DFT results

Pm-3m MgPd (100) on an I41/a BaMoO4 (001) substrate; r2SCAN+rVV10; shortest interfacial contact distance 2.03 Å; interface dipole Δ 0.41 eV
InAlAs2 (110) with a ZrRuSi overlayer; r2SCAN with HSE06 band edges (remark: this method failed its lab check); electron injection barrier 0.46 eV; hole injection barrier 0.90 eV